First-principles data

compound; symmetry; case; method; remark; result
Cu; Fm-3m; randomly placed Mo atoms on Cu sites, 2.9 per 100 lattice sites, begun with parallel moments, atoms at rest, averaged over directions, two spin channels in parallel; LDA + Kubo-Greenwood on PBEsol geometries; "over 15% unsure, as the sampled cells differ; spin mixing could raise it; relaxed without spin"; "ρ_res 41.1 micro-ohm cm; ρ_res/c (c = defect concentration) 14 μΩ cm per % of sites"
antimony(III) telluride; -; Sb PKA, tetradymite structure, bonded to 6 Te, 140-atom cell at 0 K, at r2SCAN+rVV10's lattice, kicked along [-0.07 1 -0.93 -0.04], 44° from pointing at a bonded neighbour, on a line that passes 2.0 Å from the Sb atom 3.8 Å ahead; r2SCAN molecular dynamics; not checked against measurements; E_stored (relaxed defects, E_PKA = 9.95 eV) 2.71 eV
a-GaZnO (Ga:Zn = 1:5); -; "O atom (neighbours Zn at 1.93 Å (which has 4 O), Zn at 1.93 Å (4 O), Zn at 1.93 Å (4 O); 3.76 Å from the defect) at an O vacancy holding one H (charge +1; as H on metal; the missing O was bonded to 1 Ga and 2 Zn; nearest metals Ga at 1.7 Å, Zn at 1.9 Å, Zn at 2.1 Å, Ga at 3.2 Å and Zn at 3.2 Å)"; r2SCAN ΔSCF; "not checked against measurements; a learned potential made the glass; without the cell's charged background, about 0.2 eV higher per unit of positive charge"; O 1s chemical shift in binding energy, referenced to the average of all O sites in the defect-free film -0.62 eV
diamond cubic silicon; Fd3̄m; Cu interstitial (Cuᵢ), charge 0, spin 1/2, about Td symmetry, nucleus: Si with 4 Si at 2.36 Å, 7.09 Å from the atom with the most spin, mean of 4 alike; DD-PBE0 on HSE06 geometries; probably depends on the cell's size; net unpaired spin inside the atomic Voronoi polyhedron 0.002 electrons
4H-SiC; P63mc; Cl on C's site next to Si on C's site, 4H polytype, charge +2, spin 1/2, on the hexagonal site of C and the quasi-cubic site of C, about Cs symmetry, nucleus: C with 4 Si at 1.87 to 1.90 Å, 4.37 Å from the atom with the most spin, mean of 2 alike; r2SCAN on HSE06 geometries; in a test radical the isotropic part was over 25% off the all-electron value; "isotropic ¹³C hyperfine coupling constant 21.0 MHz; anisotropic ¹³C HFC A_aniso (A∥ = A_iso + 2A_aniso) 1.18 MHz"
α-quartz silicon dioxide; -; S replacing O adjacent to Ga replacing Si (SO–GaSi), in its lowest form at each charge; DFT-r2SCAN; "depends on the cell's size; not checked against measurements"; "lowest eigenvalue of the elastic dipole tensor in charge state +1, with the Fermi level at the VBM (positive for lattice expansion) -14.9 eV; intermediate principal value of the elastic dipole tensor (positive = expansive) for charge state +1, Fermi level at the VBM 1.4 eV; largest eigenvalue of the defect force-dipole tensor at charge +1, with the Fermi level at the valence band edge (positive when the defect expands the lattice) 10.1 eV"
amorphous In-Ga-Zn oxide (In:Ga:Zn = 1:3:2); -; "O atom (bonded to 2 In and 1 Ga; 3.02 Å from the defect) at an O vacancy (charge +2; the missing O was bonded to 1 In and 2 Ga; nearest metals In at 2.2 Å, Ga at 2.4 Å, Ga at 2.8 Å, Ga at 2.9 Å and Zn at 3.0 Å)"; DFT-r2SCAN; "not checked against measurements; a learned potential made the glass; without the cell's charged background, about 0.2 eV higher per unit of positive charge; with the core hole its sign may differ"; "initial-state O 1s core-level binding energy shift relative to the O average in the defect-free film -0.26 eV; initial-state contribution to the O 1s binding energy shift, referenced to the same atom with no defect present -0.06 eV"
glassy InGaZnO₄; -; "O atom (bonded to 1 In and 2 Ga; 2.31 Å from the defect) at an O vacancy with one H 2.4 Å away (charge -1; as H on metal; the missing O was bonded to 3 In and 1 Ga; the metals nearest to the vacant site are Ga at 1.4 Å, In at 1.9 Å, In at 2.1 Å, In at 2.5 Å and Ga at 3.4 Å)"; HSE06 on r2SCAN geometries; "such values missed their lab check; a learned potential made the glass; it may ionize in a larger cell; metals trap two of the electrons, and in HSE06 such forms are almost never as stable as charge +1"; ¹⁷O NMR quadrupolar coupling parameter C_Q 6.37 MHz
gaseous Cu(OH)(Me-amd); -; name: (N,N'-dimethylacetamidinato)(hydroxo)copper; G0W0@ωB97X-D3(BJ)//ωB97X-D3(BJ); not checked against measurements; "vertical ionization energy from occupied level 31 (counted from the HOMO, degenerate levels as one) 17.5 eV; vertical ionization energy from occupied level 32 (counted from the HOMO, degenerate levels as one) 21.3 eV; vertical ionization energy from occupied level 33 (counted from the HOMO, degenerate levels as one) 23.2 eV; vertical ionization energy from occupied level 34 (counted from the HOMO, degenerate levels as one) 24.0 eV; vertical ionization energy from occupied level 35 (counted from the HOMO, degenerate levels as one) 26.7 eV; vertical ionization energy from occupied level 36 (counted from the HOMO, degenerate levels as one) 28.9 eV"
freestanding (001)-oriented antipolar Pbca ZrO₂ thin film with a thickness of 6 cation layers; -; indexed on a 10.1 × 5.3 × 5.1 Å cell, with 2 × (O replaced by 2 F) on each face per 53 Å² cell; r2SCAN+rVV10; not checked against measurements; "layer-averaged cation Bader charge (cation layer 1 from the surface, mean of top and bottom) 2.69 e; layer-averaged cation Bader charge (cation layer 2 from the surface, mean of top and bottom) 2.68 e; layer-averaged cation Bader charge (cation layer 3 from the surface, mean of top and bottom) 2.68 e"
hexagonal germanium; P6₃/mmc; hexagonal-diamond structure, in tension along [10-10], other stresses relaxed; HSE06 on r2SCAN geometries; on a coarse k-mesh that may miss the band edges; band gap at the r2SCAN maximum stress 0.00 eV
V_O–NH complex near the a-SiO₂/β-Ga₂O₃(2̄01) interface; -; 1.0 Å into the β-Ga2O3 from interface 1; DFT-HSE06; "one site in one model; the passivant doesn't stay bonded at the defect; this method missed its lab check"; 14N isotropic hyperfine interaction at the main spin-bearing atom, charge state +1 27.6 MHz